DFT results

With r2SCAN meta-GGA, we obtain for Th2N2BrCl (P4mm) (face: (0 0 1)) a Wulff-averaged surface energy of 0.34 J m⁻², a dominant facet family's share of the equilibrium crystal shape (ECS) area of 76 %, an equilibrium morphology flatness of 7, a Wulff shape elongation of 1, a formation energy of a 5 nm nanoparticle of -2.235 eV atom⁻¹ and an A({001})/A_total from the Wulff construction of 76 %. Calculations on Ba2UO5 (Pnma) with r2SCAN meta-GGA yield a Wulff-averaged surface energy of 0.71 J m⁻², a dominant facet family's share of the equilibrium crystal shape (ECS) area of 24 %, an equilibrium morphology flatness of 1.04, a Wulff shape elongation of 1.15, a particle sphericity from the Wulff construction of 0.92 and a formation energy of a 5 nm nanoparticle of -3.229 eV atom⁻¹. With r2SCAN meta-GGA, we obtain for ilmenite-type KSbO3 a Wulff-averaged surface energy of 0.49 J m⁻², a dominant facet family's share of the equilibrium crystal shape (ECS) area of 51 %, an equilibrium morphology flatness of 2.43, a Wulff shape elongation of 1, a particle sphericity from the Wulff construction of 0.81 and a formation energy of a 5 nm nanoparticle of -1.711 eV atom⁻¹. Calculations on Pr2ThCo4I (P-6m2) (face: (1 1 2)) with r2SCAN meta-GGA yield a Wulff-averaged surface energy of 0.72 J m⁻², a dominant facet family's share of the equilibrium crystal shape (ECS) area of 53 % and a Wulff shape elongation of 1.